DFT results

Q: What does DFT (r2SCAN) give for the (100) surface of BaCuBi (I41md) (9.4-Å-thick slab)?
A: The workfunction is 2.76 eV.

Task: estimate the DFT (r2SCAN) result for the (11-20) surface of Pt2AgCu4 (R3m) (4.0 Å film).
Answer: workfunction 4.71 eV

Q: What does hybrid DFT (HSE06) give for the (010) surface of Hf6C5O (C2/m) (4.9-Å-thick slab)?
A: The workfunction is 3.69 eV.

Q: What does r²SCAN+rVV10 give for the (101) surface of PtGaSi (P4/nmm) (10.1-Å-thick slab)?
A: The workfunction is 4.92 eV.

Task: estimate the DFT (r2SCAN) result for the (100) surface of B19 TiPd (Pmma) (9.1-Å-thick slab).
Answer: workfunction 4.19 eV

Task: estimate the r²SCAN+SOC result for the (110) surface of TiRh8 (I4/mmm) (11.4-Å-thick slab).
Answer: workfunction 4.81 eV

Q: What does hybrid DFT (HSE06) give for the (001) surface of Mg2YGa4 (C2/c) (8.7-Å-thick slab)?
A: The workfunction is 3.92 eV.

Q: What does DFT (r2SCAN) give for the (0001) surface of VRu3 (P63/mmc) (4.2-Å-thick slab)?
A: The workfunction is 4.70 eV.

Q: What does DFT (r2SCAN) give for the (100) surface of Hf4RuRh3 (I4/mmm) (4.5-Å-thick slab)?
A: The workfunction is 3.97 eV.

Task: estimate the r²SCAN+SOC result for the (001) surface of LaRhGe (C2/m) (10.4 Å film).
Answer: workfunction 2.52 eV

Q: What does r²SCAN+D3(BJ) give for the point defect Na_Ca in a sheet of CaS2O6 (1-in-4 replacement)?
A: The workfunction is 8.15 eV.

Q: What does r²SCAN+rVV10 give for the (110) surface of RuB (I41md) (7.0 Å film)?
A: The workfunction is 4.32 eV.